Computed values

Task: estimate the r²SCAN+D3(BJ) result for GaIn7Te3Se5 (space group No. 156) (pressurized to 1.5 GPa).
Answer: volume per atom 29.8 A^3/atom

Q: What does SCAN give for ZnCs2Si (space group No. 63) (biaxially strained by -3% in the (001) plane)?
A: The calculated minimum direct energy gap is 0.819 eV.

Q: What does DFT-PBEsol give for TiPbBa2O6 (space group No. 225) ((001)-plane biaxial strain: +3%, cell clamped out of plane) (remark: doubtful)?
A: The one-third of the trace of the high-frequency dielectric tensor is 6.516 and the mean long-wavelength refractive index is 2.553.

Task: estimate the DFT-HSE06 result for VKN2 (space group No. 227).
Answer: volume per atom 17.1 A^3/atom